First-principles data

When one impact of a neutral 50 eV Ar atom on α-quartz SiO2(0001) (9.7 geminal silanols per nm²) with 9.7 OH per nm² replaced by F (incident at 0° to the surface normal, trajectory 1.19 Å from F (height 1.3 Å above the top) and 1.39 Å from a top-level Si, 0 K slab) is calculated with r2SCAN molecular dynamics (remark: one trajectory, not a mean), the maximum depth d_max of Ar below the topmost host atom (negative above it) is 0.72 Å, the shortest distance reached between the projectile and any fluorine atom is 1.60 Å, the shortest distance reached between the projectile and any oxygen atom is 1.67 Å, the shortest distance reached between the projectile and any silicon atom is 1.60 Å, the highest single-atom silicon recoil energy in the target is 5.13 eV and the highest single-atom oxygen recoil energy in the target is 8.01 eV.

We ran PBEsol on r2SCAN geometries on vacancy-mediated migration of tin in hexagonal molybdenum monophosphide (MoP) in P-6m2, no. 187 (P-site substitutional–vacancy pair, vacancy also on the P site) (remark: not checked against measurements) and found that its solute–vacancy binding energy (positive = attractive) is 0.08 eV.

We ran RPBE on rescaled rev-vdW-DF2 geometries on one arsenic atom incorporated on the titanium sublattice of TiSi at 3.1 Å below the Si/Ti-terminated (210) face (b < c < a setting, As moves off the lattice site on relaxation) (remark: the same calculation in rev-vdW-DF2 missed its lab check on pure metals) and found that its energy change on replacing one titanium atom with arsenic drawn from gaseous AsH3 less 3/2 H2, the removed atom going to solid titanium is 2.93 eV and its energy change on moving the impurity to this site from an equivalent site 5.1 Å below the surface is -0.53 eV.

When Tl-substituted Si3Ge (P-4m2, 1.04% of Si atoms replaced, dopant density 3.8×10²⁰ cm⁻³) (ordered alloy, charge-neutral dopants repeated periodically, Si_2Ge_2-coordinated site, cell at the pristine-host r2SCAN lattice, site symmetry mm2 (C2v), spin-orbit omitted) is calculated with DFT (r2SCAN) (remark: not checked against measurements; another form is close in energy, and other methods may prefer it), the spectral weight retained by the unfolded band at E_F is 65 %, the Tl character of the band at the Fermi surface is 8.6 % and the projected weight of the undoped band on the atom to be replaced, at the Fermi surface is 0.7 %.

When a polar Pca2_1 Hf0.5Zr0.5O2(001) slab between the (110) faces of two tungsten electrodes shorted together (8 cation planes thick, ordered alloy, bcc W strained to fit the film, abrupt single-domain model, polarization counted from cubic fluorite, with 1/2 O removed and 1/2 F added for each outermost cation at its top interface) is calculated with TASK on r2SCAN+rVV10 geometries (remark: not checked against measurements; such voltages were far off in lab checks, mostly with the wrong sign), the built-in potential at zero displacement field (top minus bottom electron barrier) is -0.15 V.

When a freestanding anatase (I41/amd) TiO2 (101) slab with 6 cation layers (p(2×1), clean surfaces, 1 substitutional Ba at Ti sites with 1 O vacancy per 39 Å² cell, dopants in the surface cation layer) is calculated with one-shot HSE06 on r2SCAN+rVV10 orbitals and geometries (remark: the same calculation in r2SCAN+rVV10 missed its lab check), the barium segregation energy from the film interior, negative if favorable is -1.680 eV per Ba.

We ran RPBE at r2SCAN's lattice on an interstitial hydrogen atom neighboring an oxygen vacancy in α-quartz germanium oxide (C2-symmetric defect with net charge -1) (remark: the structure may be metastable in r2SCAN) and found that its bond length r(H–O) in the defect centre is 0.975 Å and its H···O distance from the defect H atom to the nearest acceptor it points toward is 2.078 Å.

We ran r2SCAN on HSE06 geometries on an osmium atom occupying a titanium lattice site in tetragonal strontium titanium oxide in I4/mcm, no. 140 (charge 0, spin 1, about C1 symmetry, nucleus: O with 1 Ti at 1.89 Å, 1 Os at 2.00 Å and 2 Sr at 2.69 to 2.70 Å, 2.0 Å from the atom with the most spin) (remark: some of the distortion may be the host's own; in a test radical the isotropic part was over 25% off the all-electron value) and found that its a_iso(¹⁷O) is -2.40 MHz and its anisotropic part b of the ¹⁷O hyperfine interaction (A∥ = a_iso + 2b) is -2.64 MHz.